Relaxed structures from a DFT study of one Ti atom on free-standing monolayer 1H-MoS2 with one S vacancy in the upper face, at 2% biaxial tension

They can include metastable forms and reference structures, such as a clean host or a free molecule. Learned potentials proposed many of the starting structures, and made any amorphous part.

A slab (Mo27S53Ti, net moment 2 μB), relaxed in r2SCAN+rVV10:
81
Lattice="14.5613 8.407 0 -14.5613 8.407 0 0 0 17" pbc="T T F"
S 0.003 0.007 6.806
S -1.597 2.901 6.876
S 11.244 8.368 6.876
S -1.696 13.969 6.876
S 1.709 13.988 6.875
S -4.854 2.803 6.979
S 1.621 2.814 6.954
S 4.848 2.804 7.008
S -9.668 5.602 6.978
S -6.458 5.61 7.004
S -3.235 5.627 6.989
S 0.012 5.648 6.978
S 3.238 5.604 7.01
S 6.457 5.603 7.015
S 9.667 5.587 6.981
S -11.318 8.412 6.954
S -8.093 8.417 7.01
S -4.857 8.416 7.016
S -1.621 8.426 7.002
S 1.624 8.424 7.004
S 4.855 8.407 7.016
S 8.079 8.412 7.001
S -6.484 11.205 7.015
S -3.241 11.206 7.001
S -0.004 11.217 6.979
S 3.251 11.207 6.989
S 6.482 11.205 7.002
Mo 12.916 9.343 8.289
Mo -0.017 14.929 8.29
Mo 1.549 0.9 8.443
Mo -6.459 3.736 8.533
Mo -3.218 3.732 8.49
Mo 0.014 3.748 8.476
Mo 3.219 3.721 8.532
Mo -8.082 6.541 8.536
Mo -4.844 6.541 8.544
Mo 8.086 6.543 8.538
Mo 11.323 6.543 8.456
Mo -11.313 6.553 8.476
Mo -1.612 6.551 8.528
Mo 1.619 6.552 8.536
Mo -9.734 9.342 8.532
Mo 6.477 9.345 8.548
Mo 9.73 9.34 8.507
Mo -3.234 9.352 8.548
Mo 0.001 9.361 8.533
Mo 3.238 9.356 8.543
Mo -4.856 12.147 8.538
Mo -1.612 12.172 8.507
Mo 1.619 12.169 8.49
Mo 4.863 12.151 8.528
Mo 6.462 3.736 8.553
Mo 4.847 6.539 8.554
Mo -6.479 9.343 8.554
S -1.555 2.704 9.957
S 1.55 2.727 10.03
S -4.819 2.799 10.045
S -9.721 5.619 10.048
S 0.001 5.593 10.048
S 9.734 5.625 10.045
S -11.428 8.394 10.03
S 11.464 8.398 10.009
S 0.01 11.249 10.045
S -1.561 14.145 10.009
S 1.56 14.123 9.957
S 4.829 2.793 10.078
S -6.463 5.602 10.075
S -3.214 5.582 10.057
S 3.218 5.591 10.079
S 6.471 5.609 10.086
S -8.115 8.406 10.079
S -4.851 8.409 10.085
S -1.61 8.416 10.074
S 1.615 8.423 10.075
S 4.852 8.416 10.085
S 8.12 8.416 10.067
S -6.472 11.215 10.086
S -3.217 11.239 10.067
S 3.222 11.247 10.057
S 6.479 11.22 10.074
Ti 14.118 8.157 10.194

A slab (Mo27S53Ti, net moment 2 μB), relaxed in r2SCAN+rVV10:
81
Lattice="14.5613 8.407 0 -14.5613 8.407 0 0 0 17" pbc="T T F"
S -0.001 0.012 6.805
S -1.622 2.911 6.875
S 1.62 2.911 6.875
S -11.256 8.359 6.875
S 11.254 8.359 6.875
S -4.851 2.821 6.979
S 4.849 2.821 6.979
S -9.682 5.591 6.978
S -6.459 5.617 7.002
S -3.242 5.63 7.001
S 3.24 5.63 7.001
S 6.457 5.617 7.002
S 9.679 5.591 6.978
S -0.001 5.668 6.98
S -8.076 8.414 6.989
S -4.85 8.424 7.017
S -1.621 8.439 7.015
S 1.619 8.439 7.015
S 4.848 8.424 7.017
S 8.074 8.414 6.989
S -6.479 11.214 7.004
S -3.231 11.226 7.011
S -0.001 11.232 7.008
S 3.229 11.226 7.011
S 6.477 11.214 7.004
S -1.623 14.021 6.953
S 1.621 14.021 6.953
Mo -1.629 0.976 8.289
Mo 1.627 0.976 8.289
Mo -0.001 15.041 8.442
Mo -6.461 3.744 8.534
Mo -3.22 3.735 8.507
Mo 3.219 3.735 8.507
Mo 6.459 3.744 8.534
Mo -0.001 3.755 8.455
Mo -11.328 6.539 8.475
Mo -8.088 6.546 8.528
Mo 8.086 6.546 8.528
Mo 11.326 6.539 8.475
Mo -4.851 6.551 8.548
Mo -1.619 6.558 8.538
Mo 1.617 6.559 8.538
Mo 4.849 6.551 8.548
Mo -9.726 9.347 8.49
Mo 9.723 9.347 8.49
Mo -6.48 9.351 8.544
Mo 6.477 9.351 8.544
Mo -4.861 12.155 8.537
Mo -1.609 12.184 8.532
Mo 1.607 12.184 8.532
Mo 4.859 12.155 8.537
Mo -3.236 9.365 8.555
Mo -0.001 9.369 8.553
Mo 3.234 9.365 8.555
S -1.536 2.704 10.009
S 1.534 2.704 10.009
S -4.83 2.793 10.046
S 4.828 2.793 10.046
S -9.724 5.628 10.048
S -0.001 5.59 10.044
S 9.722 5.628 10.048
S -11.448 8.421 9.956
S 11.446 8.421 9.956
S -1.583 14.127 10.03
S 1.581 14.127 10.03
S -6.473 5.612 10.075
S -3.225 5.592 10.067
S 3.223 5.592 10.067
S 6.471 5.612 10.075
S -8.126 8.419 10.057
S -4.859 8.422 10.086
S -1.618 8.424 10.086
S 1.616 8.424 10.086
S 4.857 8.423 10.086
S 8.123 8.419 10.057
S -6.483 11.222 10.075
S 6.481 11.222 10.075
S -3.23 11.251 10.079
S -0.001 11.254 10.078
S 3.228 11.251 10.079
Ti -0.001 0.534 10.195

A slab (Mo27S53Ti, net moment 2 μB), relaxed in r2SCAN+rVV10:
81
Lattice="14.5613 8.407 0 -14.5613 8.407 0 0 0 17" pbc="T T F"
Ti 1.599 0.924 6.209
S -1.65 2.849 7.635
S 11.287 8.404 7.65
S 1.642 13.961 7.634
S 4.865 2.809 7.697
S 1.611 2.852 7.659
S -6.468 5.603 7.713
S -3.25 5.626 7.703
S -0.017 5.643 7.695
S 3.241 5.625 7.706
S 6.471 5.608 7.712
S 9.698 5.599 7.699
S -11.287 8.377 7.659
S -8.07 8.403 7.706
S -4.854 8.413 7.718
S -1.628 8.424 7.712
S 1.617 8.411 7.713
S 4.858 8.404 7.719
S 8.083 8.402 7.708
S 14.542 8.396 7.696
S -6.47 11.208 7.712
S -3.244 11.207 7.708
S -0.005 11.199 7.703
S 3.247 11.187 7.703
S 6.481 11.193 7.712
S 9.696 11.211 7.703
S -1.64 13.98 7.65
S 4.878 13.979 7.695
Mo -1.649 0.973 9.12
Mo 0.019 14.9 9.121
Mo 1.632 0.942 9.16
Mo -3.239 3.744 9.221
Mo -0.036 3.748 9.198
Mo 3.241 3.74 9.219
Mo 6.469 3.735 9.24
Mo -8.091 6.533 9.24
Mo 1.612 6.541 9.24
Mo 8.092 6.536 9.244
Mo 11.335 6.545 9.209
Mo -1.629 6.554 9.241
Mo -9.703 9.344 9.219
Mo -0.003 9.345 9.246
Mo 9.711 9.336 9.228
Mo -4.855 12.147 9.244
Mo -1.621 12.15 9.228
Mo 1.623 12.138 9.221
Mo 4.861 12.127 9.241
Mo 8.091 12.139 9.246
Mo 3.228 14.909 9.197
Mo -4.858 6.543 9.252
Mo 4.854 6.538 9.251
Mo -6.473 9.342 9.251
Mo 3.237 9.336 9.252
Mo 6.478 9.333 9.254
Mo -3.24 9.351 9.254
S -1.597 2.757 10.734
S 1.564 2.763 10.727
S -11.387 8.38 10.727
S 11.401 8.413 10.729
S -1.575 14.075 10.729
S 1.589 14.053 10.734
S -4.839 2.796 10.768
S 4.837 2.793 10.766
S -6.477 5.602 10.784
S -3.236 5.599 10.778
S -0.015 5.596 10.761
S 3.226 5.591 10.776
S 6.474 5.599 10.783
S 9.728 5.617 10.766
S -8.107 8.406 10.776
S -4.857 8.412 10.791
S -1.621 8.415 10.787
S 1.613 8.404 10.784
S 4.856 8.402 10.791
S 8.109 8.402 10.783
S -6.475 11.215 10.783
S -3.231 11.229 10.783
S 0.001 11.226 10.768
S 3.231 11.213 10.778
S 6.477 11.203 10.787
S 4.838 14.004 10.761

A slab (Mo27S53Ti, net moment 2 μB), relaxed in r2SCAN+rVV10:
81
Lattice="14.5613 8.407 0 -14.5613 8.407 0 0 0 17" pbc="T T F"
S 1.595 3.056 6.803
S -0.043 0.099 6.909
S -1.649 2.952 6.873
S -0.03 5.763 6.937
S -1.923 13.895 6.949
S 1.903 13.939 6.919
S -6.403 5.539 7.033
S 9.46 5.478 6.955
S -3.248 5.645 6.993
S 6.372 5.567 7.009
S 3.217 5.687 6.972
S -11.424 8.327 7.004
S -8.149 8.349 7.025
S -4.918 8.381 7.01
S 4.884 8.416 7.022
S 8.135 8.363 7.048
S -1.654 8.477 6.989
S 1.617 8.491 6.991
S -6.591 11.129 7.008
S 6.571 11.12 7.038
S 9.753 11.139 7.037
S -9.775 11.159 6.991
S -3.349 11.164 7.016
S 3.3 11.194 7.031
S -0.033 11.283 7
S 5.097 13.853 6.952
S 11.391 8.328 7.069
Mo -1.496 1.217 8.446
Mo 1.521 1.343 8.37
Mo -0.024 3.89 8.445
Mo 1.328 15.676 8.436
Mo 6.368 3.687 8.543
Mo -3.206 3.775 8.529
Mo 3.188 3.802 8.486
Mo -1.635 6.612 8.514
Mo 1.592 6.618 8.506
Mo 4.808 6.551 8.545
Mo -9.791 9.295 8.533
Mo -3.31 9.323 8.54
Mo -0.021 9.408 8.526
Mo -1.727 12.091 8.547
Mo 1.642 12.148 8.524
Mo -3.578 14.738 8.542
Mo 3.591 14.685 8.54
Mo -8.016 6.466 8.572
Mo -4.84 6.53 8.557
Mo 7.978 6.467 8.561
Mo -6.55 9.284 8.558
Mo 3.259 9.348 8.55
Mo 6.522 9.286 8.582
Mo 9.785 9.28 8.578
Mo -5.008 12.069 8.55
Mo 4.981 12.067 8.572
Mo 8.163 12.079 8.582
Ti -1.199 15.351 8.613
S 1.526 2.955 10.045
S -0.02 5.703 10.036
S 11.613 8.34 9.997
S -11.603 8.378 9.965
S -4.762 2.75 10.1
S 4.741 2.76 10.055
S -1.539 2.922 10.066
S 9.469 5.477 10.147
S -6.393 5.555 10.112
S -3.206 5.635 10.075
S 3.177 5.643 10.054
S 6.356 5.555 10.093
S 8.143 8.341 10.109
S -8.174 8.367 10.089
S -4.903 8.386 10.095
S 4.855 8.397 10.101
S -1.639 8.459 10.062
S 1.596 8.46 10.063
S -6.599 11.136 10.095
S -3.346 11.15 10.073
S 6.563 11.124 10.127
S 3.259 11.203 10.071
S -0.027 11.269 10.062
S 1.758 14.001 10.076
S -1.949 13.842 10.197
S 5.058 13.872 10.181

A slab (Mo27S53Ti, net moment 2 μB), relaxed in r2SCAN+rVV10:
81
Lattice="14.5613 8.407 0 -14.5613 8.407 0 0 0 17" pbc="T T F"
S -2.285 13.568 6.529
S 11.26 8.453 6.969
S -1.625 2.836 7.094
S 1.687 2.92 7.123
S 9.445 5.541 7.066
S 8.017 8.414 7.143
S -3.38 11.026 7.119
S 0.043 11.162 7.101
S 0.145 0.168 7.152
S -4.877 2.826 7.154
S 4.852 2.808 7.246
S -9.652 5.614 7.241
S -6.464 5.599 7.229
S -3.246 5.599 7.193
S -0.004 5.612 7.184
S 3.229 5.648 7.202
S 6.381 5.592 7.198
S -11.201 8.432 7.23
S -4.897 8.351 7.227
S -1.646 8.369 7.183
S 1.614 8.404 7.186
S 4.828 8.425 7.196
S -6.553 11.152 7.206
S 3.232 11.246 7.207
S 6.454 11.228 7.209
S -8.082 8.399 7.265
S 1.581 14.169 7.425
Ti -0.712 14.839 7.467
Mo 11.158 6.511 8.405
Mo 12.93 9.33 8.517
Mo -1.692 12.058 8.476
Mo 9.694 9.326 8.624
Mo 1.747 1.08 8.676
Mo -3.224 3.709 8.69
Mo 0.008 3.715 8.684
Mo 3.243 3.802 8.749
Mo -1.625 6.517 8.728
Mo 8.009 6.539 8.688
Mo 1.604 6.55 8.734
Mo -3.273 9.282 8.732
Mo -0.026 9.338 8.69
Mo 6.454 9.349 8.723
Mo 3.222 9.358 8.731
Mo -4.92 12.115 8.667
Mo 1.593 12.115 8.746
Mo 8.097 12.129 8.738
Mo 6.447 3.745 8.764
Mo -11.179 6.536 8.837
Mo -8.05 6.523 8.796
Mo -4.845 6.504 8.768
Mo 4.82 6.568 8.75
Mo -6.476 9.319 8.785
Mo -9.677 9.363 8.807
Mo 4.857 12.157 8.768
Mo 0.682 15.62 9.26
S -1.474 14.189 9.641
S 11.371 8.308 10.047
S 9.722 5.623 10.131
S -1.583 2.664 10.17
S -0.013 5.569 10.249
S 8.11 8.409 10.216
S 9.738 11.145 10.22
S -3.225 11.244 10.158
S -0.111 11.251 10.169
S 1.607 2.838 10.266
S 4.846 2.848 10.317
S -3.208 5.543 10.272
S -6.431 5.559 10.314
S 6.45 5.632 10.282
S 3.211 5.653 10.298
S -11.363 8.439 10.328
S -8.069 8.403 10.343
S -4.846 8.377 10.313
S -1.617 8.394 10.257
S 1.581 8.431 10.254
S 4.839 8.437 10.276
S -6.465 11.225 10.282
S 3.203 11.198 10.278
S 6.481 11.192 10.281
S -9.614 5.58 10.361
S 1.804 13.939 10.471

A slab (Mo27S53Ti, net moment 2 μB), relaxed in r2SCAN+rVV10:
81
Lattice="14.5613 8.407 0 -14.5613 8.407 0 0 0 17" pbc="T T F"
Ti -1.579 15.894 6.379
S -1.621 2.877 7.439
S 11.185 8.462 7.374
S -1.632 13.85 7.374
S 1.689 13.958 7.439
S -4.877 2.837 7.516
S 1.661 2.873 7.453
S -9.67 5.587 7.518
S -6.463 5.603 7.541
S -3.236 5.617 7.531
S 0.011 5.633 7.518
S 3.249 5.622 7.531
S 6.453 5.597 7.528
S -11.235 8.395 7.452
S -8.061 8.396 7.531
S -4.852 8.385 7.545
S -1.614 8.393 7.538
S 1.629 8.402 7.542
S 4.844 8.406 7.545
S 8.034 8.406 7.511
S -14.46 8.457 7.52
S -3.257 11.148 7.511
S -9.69 11.21 7.525
S -6.48 11.184 7.528
S 0.026 11.158 7.516
S 3.254 11.189 7.531
S 6.47 11.206 7.538
S -4.905 13.973 7.479
Mo -1.661 0.966 8.875
Mo -12.852 9.385 8.912
Mo -3.246 14.93 8.948
Mo 0.014 14.879 8.874
Mo -3.225 3.734 9.039
Mo 0.012 3.738 9.013
Mo 3.244 3.745 9.049
Mo -11.31 6.534 9.013
Mo 8.082 6.531 9.042
Mo -9.688 9.331 9.048
Mo 9.669 9.353 9.019
Mo -4.857 12.127 9.042
Mo -1.62 12.091 9.019
Mo 1.629 12.141 9.039
Mo -6.473 3.737 9.072
Mo -8.078 6.534 9.072
Mo -4.847 6.527 9.083
Mo -1.611 6.532 9.069
Mo 1.627 6.538 9.072
Mo 4.855 6.538 9.079
Mo -6.464 9.328 9.079
Mo -3.235 9.32 9.075
Mo 0.008 9.326 9.072
Mo 3.237 9.339 9.084
Mo 6.462 9.338 9.075
Mo -8.085 12.137 9.065
Mo 4.859 12.139 9.069
S -1.569 2.722 10.523
S 1.598 2.747 10.543
S -11.376 8.403 10.543
S 11.39 8.393 10.465
S -4.823 14.02 10.541
S -1.589 14.062 10.465
S 1.581 14.081 10.523
S -9.722 5.613 10.587
S -6.47 5.596 10.618
S -3.218 5.576 10.605
S 0.008 5.575 10.587
S 3.237 5.591 10.61
S 6.484 5.6 10.602
S -8.093 8.401 10.61
S -4.848 8.394 10.621
S -1.611 8.395 10.613
S 1.619 8.4 10.618
S 4.853 8.405 10.621
S 8.101 8.398 10.589
S -9.711 11.198 10.591
S -6.461 11.209 10.602
S -3.23 11.21 10.588
S 0.002 11.22 10.583
S 3.228 11.225 10.605
S 6.472 11.208 10.613
S 9.725 11.193 10.583

A slab (Mo27S53Ti, net moment 4 μB), relaxed in r2SCAN+rVV10:
81
Lattice="14.5613 8.407 0 -14.5613 8.407 0 0 0 17" pbc="T T F"
Ti 0.003 1.84 6.378
S -1.742 2.905 7.375
S 1.748 2.906 7.374
S -11.248 8.382 7.439
S 11.254 8.383 7.44
S -9.677 5.591 7.518
S -6.474 5.618 7.539
S 6.481 5.618 7.539
S 9.684 5.591 7.518
S -3.267 5.663 7.512
S 0.003 5.678 7.48
S 3.274 5.663 7.512
S -8.068 8.411 7.531
S -4.862 8.426 7.545
S -1.625 8.437 7.529
S 1.631 8.437 7.529
S 4.868 8.426 7.545
S 8.074 8.412 7.531
S -9.654 11.222 7.516
S -6.466 11.212 7.542
S -3.248 11.2 7.531
S 0.003 11.203 7.525
S 3.255 11.2 7.531
S 6.472 11.212 7.542
S 9.661 11.223 7.516
S -1.662 13.949 7.453
S 1.669 13.949 7.453
S 0.003 16.712 7.518
Mo -1.67 0.965 8.874
Mo 0.004 3.762 8.948
Mo -12.884 9.373 8.874
Mo 0.004 14.856 8.912
Mo -3.271 3.774 9.02
Mo 3.277 3.774 9.019
Mo -11.318 6.538 9.013
Mo 11.325 6.538 9.013
Mo -1.62 6.56 9.043
Mo 1.626 6.56 9.043
Mo -9.704 9.342 9.04
Mo 9.71 9.343 9.04
Mo -1.625 12.142 9.049
Mo 1.632 12.142 9.049
Mo -6.478 3.747 9.073
Mo 6.484 3.747 9.073
Mo -8.088 6.546 9.07
Mo 8.094 6.546 9.07
Mo -4.861 6.559 9.076
Mo 4.868 6.559 9.076
Mo -6.474 9.351 9.084
Mo -3.239 9.351 9.079
Mo 0.003 9.351 9.066
Mo 3.246 9.351 9.079
Mo 6.481 9.351 9.084
Mo -4.853 12.146 9.072
Mo 4.859 12.146 9.072
S -1.578 2.763 10.465
S 1.584 2.763 10.465
S 0.004 5.583 10.54
S -11.41 8.415 10.523
S 11.416 8.415 10.523
S -1.584 14.067 10.543
S 1.591 14.067 10.543
S -4.835 2.805 10.584
S 4.842 2.805 10.583
S -9.726 5.623 10.587
S -6.475 5.615 10.614
S -3.227 5.609 10.589
S 3.233 5.609 10.589
S 6.481 5.615 10.614
S 9.733 5.623 10.587
S -8.112 8.416 10.606
S -4.856 8.419 10.622
S -1.612 8.409 10.602
S 1.619 8.409 10.602
S 4.863 8.418 10.621
S 8.118 8.416 10.606
S -6.469 11.222 10.618
S -3.228 11.225 10.611
S 0.003 11.228 10.591
S 3.234 11.225 10.61
S 6.475 11.222 10.619

A slab (Mo27S53Ti, net moment 2 μB), relaxed in r2SCAN+rVV10:
81
Lattice="14.5613 8.407 0 -14.5613 8.407 0 0 0 17" pbc="T T F"
S 2.351 3.195 6.308
S -1.618 2.822 7.325
Ti 0.825 2.112 7.427
S 3.251 5.765 7.392
S 11.285 8.418 7.432
S -9.557 11.14 7.403
S -1.643 13.966 7.439
S -0.098 16.748 7.429
S -6.476 5.606 7.48
S 6.491 5.624 7.465
S 9.714 5.615 7.487
S -3.261 5.651 7.485
S -0.079 5.696 7.471
S -8.087 8.383 7.486
S -4.865 8.423 7.495
S 4.86 8.443 7.474
S 8.087 8.409 7.477
S -1.652 8.467 7.495
S 1.592 8.462 7.482
S -6.442 11.213 7.485
S -3.256 11.22 7.496
S -0.02 11.217 7.499
S 3.228 11.203 7.487
S 6.474 11.193 7.477
S 9.681 11.215 7.463
S 1.641 13.947 7.459
S 4.884 13.974 7.465
S -11.439 8.415 7.59
Mo 3.287 3.76 8.699
Mo -1.663 0.983 8.892
Mo 0.017 14.892 8.945
Mo -3.258 3.744 8.978
Mo -0.249 3.88 9.043
Mo -8.089 6.518 9.023
Mo -4.874 6.551 9.024
Mo -1.66 6.621 9.036
Mo 1.585 6.572 8.974
Mo 4.854 6.568 8.985
Mo 8.094 6.551 9.018
Mo 11.352 6.561 8.998
Mo -9.692 9.324 9.006
Mo -6.477 9.344 9.029
Mo 6.479 9.338 9.023
Mo 9.704 9.346 9.003
Mo -3.261 9.373 9.043
Mo -0.024 9.37 9.038
Mo 3.235 9.351 9.022
Mo -8.074 12.147 8.993
Mo -1.637 12.145 9.027
Mo 1.61 12.13 9.03
Mo 4.865 12.119 9.018
Mo 8.081 12.141 9.01
Mo -4.854 12.16 9.034
Mo 3.301 14.868 9.03
Mo -13.083 8.668 9.338
S 1.51 2.572 9.742
S 4.768 2.827 10.428
S 3.204 5.515 10.407
S -4.854 2.814 10.534
S -3.257 5.606 10.544
S 6.455 5.61 10.535
S 1.615 8.407 10.545
S 11.398 8.431 10.512
S -1.58 14.065 10.535
S -1.675 2.766 10.555
S -6.475 5.596 10.559
S 9.728 5.639 10.55
S -0.02 5.707 10.578
S -8.092 8.406 10.558
S -4.876 8.414 10.572
S 4.849 8.398 10.553
S 8.105 8.41 10.56
S -1.647 8.461 10.588
S -6.489 11.224 10.559
S -3.254 11.239 10.584
S -0.015 11.225 10.577
S 3.235 11.204 10.566
S 6.481 11.195 10.559
S 1.615 14.044 10.552
S 4.891 13.951 10.57
S -11.218 8.262 10.692

A slab (Mo27S53Ti), relaxed in r2SCAN+rVV10:
81
Lattice="14.5613 8.407 0 -14.5613 8.407 0 0 0 17" pbc="T T F"
Ti -0.014 14.969 6.208
S -1.649 2.84 7.65
S 1.62 2.84 7.649
S -11.284 8.412 7.634
S 11.255 8.413 7.635
S -0.014 0.022 7.697
S -4.875 2.813 7.703
S 4.847 2.813 7.703
S -9.68 5.602 7.695
S -6.467 5.606 7.713
S -3.248 5.615 7.708
S -0.014 5.618 7.699
S 3.22 5.615 7.708
S 6.439 5.607 7.713
S 9.652 5.602 7.695
S -8.078 8.41 7.703
S -4.863 8.406 7.719
S -1.635 8.408 7.712
S 1.606 8.408 7.713
S 4.835 8.407 7.719
S 8.05 8.41 7.704
S -6.489 11.209 7.712
S -3.264 11.196 7.706
S -0.014 11.198 7.697
S 3.236 11.196 7.707
S 6.461 11.209 7.713
S -1.678 13.994 7.657
S 1.65 13.994 7.658
Mo -12.908 9.351 9.119
Mo 12.88 9.351 9.12
Mo -3.243 3.737 9.229
Mo -0.014 3.728 9.209
Mo 3.215 3.738 9.228
Mo 6.454 3.739 9.246
Mo -8.085 6.542 9.241
Mo -1.629 6.54 9.244
Mo 1.601 6.54 9.244
Mo 8.057 6.542 9.241
Mo -11.312 6.565 9.197
Mo 11.284 6.566 9.197
Mo -9.714 9.341 9.22
Mo -0.014 9.346 9.24
Mo 9.686 9.341 9.221
Mo -4.872 12.15 9.24
Mo -1.632 12.139 9.218
Mo 1.604 12.139 9.219
Mo 4.844 12.149 9.241
Mo 8.08 12.146 9.247
Mo -0.015 14.929 9.16
Mo -4.857 6.539 9.255
Mo 4.829 6.539 9.254
Mo -6.48 9.344 9.252
Mo -3.249 9.344 9.251
Mo 3.22 9.344 9.252
Mo 6.452 9.344 9.252
S -1.599 2.736 10.729
S 1.571 2.736 10.729
S -11.39 8.414 10.732
S 11.362 8.413 10.733
S -1.625 14.08 10.727
S 1.596 14.08 10.727
S 4.826 2.795 10.768
S -9.722 5.624 10.761
S -6.477 5.605 10.787
S -3.235 5.592 10.784
S -0.014 5.583 10.767
S 3.207 5.592 10.783
S 6.449 5.605 10.787
S 9.694 5.624 10.761
S -8.109 8.412 10.778
S -4.862 8.41 10.791
S -1.626 8.41 10.784
S 1.597 8.41 10.784
S 4.834 8.409 10.792
S 8.081 8.411 10.779
S -6.486 11.217 10.784
S -3.243 11.227 10.776
S -0.014 11.231 10.766
S 3.214 11.227 10.776
S 6.457 11.217 10.785
S 9.707 11.202 10.769

A slab (Mo27S53Ti), relaxed in r2SCAN+rVV10:
81
Lattice="14.5613 8.407 0 -14.5613 8.407 0 0 0 17" pbc="T T F"
Ti -0.001 3.649 6.218
S -1.7 2.767 7.581
S 1.695 2.768 7.586
S -11.272 8.365 7.625
S 11.27 8.365 7.625
S -1.605 13.978 7.649
S 1.603 13.978 7.649
S -0.001 16.795 7.634
S 0 5.549 7.695
S -6.476 5.577 7.705
S -3.259 5.586 7.691
S 3.257 5.586 7.692
S 6.474 5.577 7.705
S -8.076 8.376 7.699
S -4.855 8.386 7.71
S -1.625 8.386 7.703
S 1.623 8.386 7.704
S 4.853 8.386 7.71
S 8.074 8.376 7.699
S -9.68 11.182 7.697
S -6.467 11.177 7.706
S -3.233 11.184 7.701
S -0.001 11.181 7.7
S 3.23 11.184 7.701
S 6.465 11.176 7.706
S 9.677 11.182 7.697
S -4.867 13.972 7.688
S 4.865 13.971 7.688
Mo -12.896 9.266 9.101
Mo 12.894 9.268 9.1
Mo -0.001 3.629 9.219
Mo -3.26 3.71 9.216
Mo 3.258 3.709 9.217
Mo -8.093 6.511 9.235
Mo -4.859 6.513 9.24
Mo -1.641 6.505 9.226
Mo 1.638 6.505 9.226
Mo 4.856 6.512 9.24
Mo 8.091 6.511 9.235
Mo -9.706 9.303 9.221
Mo -6.472 9.313 9.246
Mo -3.234 9.32 9.243
Mo -0.001 9.313 9.238
Mo 3.232 9.32 9.243
Mo 6.47 9.313 9.246
Mo 9.704 9.303 9.221
Mo -8.081 12.114 9.241
Mo -4.85 12.116 9.236
Mo -1.611 12.132 9.225
Mo 1.609 12.132 9.225
Mo 4.848 12.115 9.236
Mo 8.079 12.113 9.24
Mo -3.225 14.924 9.19
Mo 3.224 14.924 9.19
Mo -0.001 14.965 9.151
S -1.613 2.674 10.7
S 1.612 2.673 10.701
S -0.001 5.527 10.729
S -11.385 8.36 10.728
S 11.384 8.361 10.728
S -1.581 14.066 10.727
S 1.58 14.066 10.727
S -6.478 5.577 10.777
S -3.236 5.563 10.77
S 3.234 5.563 10.77
S 6.476 5.577 10.777
S -8.103 8.376 10.775
S -4.851 8.38 10.782
S -1.617 8.37 10.773
S 1.615 8.37 10.773
S 4.849 8.38 10.782
S 8.101 8.376 10.775
S -9.711 11.171 10.766
S -6.465 11.184 10.781
S -3.224 11.2 10.774
S -0.001 11.196 10.767
S 3.222 11.2 10.774
S 6.463 11.184 10.78
S 9.709 11.171 10.765
S -4.83 13.995 10.754
S 4.828 13.995 10.754

A slab (Mo27S53Ti, net moment 2 μB), relaxed in r2SCAN+rVV10:
81
Lattice="14.5613 8.407 0 -14.5613 8.407 0 0 0 17" pbc="T T F"
Ti -0.001 1.825 6.378
S -1.746 2.893 7.373
S 1.742 2.892 7.375
S -11.253 8.37 7.441
S 11.25 8.37 7.44
S -6.479 5.605 7.54
S 3.27 5.65 7.513
S 6.476 5.605 7.54
S -3.272 5.65 7.512
S -0.001 5.665 7.48
S -8.072 8.399 7.532
S -4.866 8.413 7.546
S -1.629 8.424 7.529
S 1.627 8.423 7.529
S 4.864 8.413 7.546
S 8.07 8.398 7.532
S -9.659 11.21 7.517
S -6.47 11.199 7.543
S -3.253 11.187 7.532
S -0.001 11.19 7.526
S 3.251 11.187 7.532
S 6.468 11.199 7.543
S 9.657 11.21 7.517
S -1.666 13.937 7.454
S 1.665 13.936 7.453
S -4.881 13.985 7.519
S 4.879 13.985 7.519
S -0.001 16.7 7.52
Mo -0.001 3.75 8.949
Mo -12.889 9.36 8.875
Mo 12.885 9.359 8.874
Mo 0 14.843 8.912
Mo -3.274 3.761 9.02
Mo 3.272 3.761 9.02
Mo -1.624 6.546 9.043
Mo 1.622 6.546 9.043
Mo -9.709 9.33 9.041
Mo 9.706 9.33 9.04
Mo -1.63 12.129 9.049
Mo 1.628 12.129 9.049
Mo -3.24 14.933 9.014
Mo 3.238 14.932 9.014
Mo -8.092 6.533 9.071
Mo -4.865 6.546 9.076
Mo 4.863 6.546 9.076
Mo 8.09 6.533 9.07
Mo -6.479 9.338 9.085
Mo -3.244 9.338 9.08
Mo -0.001 9.337 9.066
Mo 3.242 9.337 9.08
Mo 6.476 9.338 9.085
Mo -8.082 12.141 9.073
Mo -4.857 12.133 9.073
Mo 4.855 12.133 9.073
Mo 8.079 12.141 9.073
S -1.582 2.75 10.465
S 1.579 2.75 10.466
S -0.002 5.571 10.541
S -11.414 8.401 10.524
S 11.411 8.402 10.524
S -1.588 14.054 10.543
S 1.587 14.054 10.544
S -4.839 2.792 10.584
S 4.837 2.792 10.584
S -6.479 5.602 10.614
S -3.231 5.596 10.589
S 3.229 5.596 10.589
S 6.477 5.602 10.615
S -8.116 8.403 10.607
S -4.861 8.405 10.622
S -1.617 8.395 10.602
S 1.614 8.395 10.603
S 4.859 8.405 10.622
S 8.114 8.403 10.606
S -6.473 11.209 10.619
S -3.232 11.212 10.611
S -0.001 11.215 10.591
S 3.23 11.212 10.611
S 6.471 11.209 10.619
S -4.832 14.017 10.588
S 4.831 14.016 10.588
